DFT (r2SCAN) gives orthorhombic LaCo2AlC (Cmcm) an ωp of 2.23 eV, an rms band velocity at the Fermi level of 2.31 ×10⁵ m/s, a ρ0 × λ of 24.9 ×10⁻¹⁶ Ω m², a lowest free-carrier plasma energy of 1.70 eV, a maximum plasma energy ħω_p of 2.81 eV and a resistivity × MFP along the best axis of 16.4 ×10⁻¹⁶ Ω m².
r2SCAN+rVV10 predicts that tetragonal SrGa2Se4 (I422) has an electron effective mass in the ab plane of 0.37 mₑ and an electron m* (∥ c) of 0.30 mₑ.
DFT (r2SCAN) predicts that cubic NiRuCuGe (F-43m) has a bulk modulus B of 219 GPa.
DFT (r2SCAN) predicts that hexagonal Li2ZnGe (P63/mmc) has a Zn 3d contribution to N(EF) in states per eV per Zn atom of 0.007, a Ge 4s contribution to N(EF) in states per eV per Ge atom of 0.002 and a Ge 4p contribution to N(EF) in states per eV per Ge atom of 0.19.
r2SCAN+U gives triclinic CaMn2(P2O7)2 (P1) a computed Eg^dir of 1.58 eV.
DFT (r2SCAN) predicts that cubic LaNi4P12 (Im-3) has an ωp of 3.30 eV, an rms band velocity at the Fermi level of 3.26 ×10⁵ m/s and a ρ0 × λ of 15.9 ×10⁻¹⁶ Ω m².
r2SCAN+rVV10 shifted to the HSE06 gap gives Rb2IBr8 (P-1) a direct optical absorption onset E_onset at 10 μm⁻¹ of 0.77 eV and an ideal solar cell efficiency η (thickness L = 0.5 μm, direct absorption) of 22.8 %.
DFT (r2SCAN) predicts that rhombohedral Sc4Cu2ZnAl (R-3m) (remark: metallic, and in good metals electrons carry most of the heat) has a Pugh's ratio B/G of 2.07, a speed of sound (longitudinal) of 5.61 km s⁻¹, a speed of sound (transverse waves) of 3.04 km s⁻¹, a mean sound speed of 3.39 km s⁻¹, a Debye temperature of 385 K and a minimum lattice thermal conductivity κ_min of 0.95 W/m·K.
r2SCAN+rVV10 predicts that Ni5AlTe2 (I4/mmm) has an avg. Bader charge (Ni) of -0.40 e, an avg. Bader charge (Al) of 2.04 e and an avg. Bader charge (Te) of -0.03 e.
DFT (r2SCAN) gives tetragonal Sc5Pd4Au (P4/mmm) an unscreened Drude plasma energy of 6.08 eV, a lowest unscreened intraband plasma energy over electric-field directions of 5.73 eV, a lowest plasmon energy of 10.97 eV, a LSPR quality factor −ε′/ε″ (λ = 633 nm) of 0.93, a fraction of incident sunlight absorbed by an opaque specimen of 37 % and a daylight transmittance of a 10 nm film of 60 %.
DFT (r2SCAN) predicts that Dy8CoGa3 (P63mc) has a dNN(Dy–Co) of 2.66 Å and a dNN(Dy–Ga) of 2.92 Å.
r2SCAN+rVV10 predicts that C10H9Mo2N3O8 (P-1) has an effective mass of holes at 4° to the a-axis of 4.2 mₑ and a mh* (3° from c) of 23 mₑ.
DFT (r2SCAN) predicts that BaAl2Si2O8 (P21/c) has an elastic modulus c46 of -2.7 GPa.
DFT (r2SCAN) predicts that monoclinic CoIr2Ge4 (C2/m) has an elastic modulus c46 of -5.8 GPa.
DFT (r2SCAN) gives monoclinic AgSe (C2/c) an avg. Bader charge (Ag) of 0.40 e and an avg. Bader charge (Se) of -0.40 e.
r2SCAN+U gives Y3Fe4CmO12 (Pm) a modulus of the Fe atomic spin moment with SO coupling of 3.93 μB, a Cm spin moment magnitude (with SOC) of 6.17 μB and a total ms (with SOC) of 6.83 μB per formula unit.